V<sub>5</sub>NbC<sub>4</sub> [P4/m] was studied in HSE, where its volume per atom equals 10 Å³ per atom.
TaHf<sub>3</sub>S<sub>2</sub>TeSe<sub>5</sub> [Pm] was studied in r²SCAN+D3(BJ), where its volume per atom equals 25 Å³ per atom.